{"formula": "amorphous InGaZnO4", "case": "Zn atom (bonded to 5 O; to 4 O without the defect; 3.19 Å from the defect) at an O vacancy holding one H (charge +1; as H on metal; the missing O was bonded to 1 In, 2 Ga and 1 Zn; nearest metals Zn at 2.0 Å, Ga at 2.2 Å, In at 2.3 Å, Zn at 3.3 Å and Ga at 3.4 Å)", "xc": "r2SCAN meta-GGA", "remark": "such values missed their lab check; a learned potential made the glass; includes a lasting rearrangement of the glass", "⁶⁷Zn C_Q [MHz]": 19.0, "EFG asymmetry parameter η": 0.76}